clean Si(001)-(2×1) under +3.0% biaxial strain, reaction Ga (adatom) + Si (top layer) → Ga (top layer) + Si (adatom) (incorporation of an adatom), lateral cell area of 2.51 nm² by r2SCAN+rVV10 (remark: a bare dimer is flat rather than buckled in some state; on this stretched face a flat dimer may be lower) => bond length averaged over the top-layer Ga atom's bonds to the host lattice 2.42 Å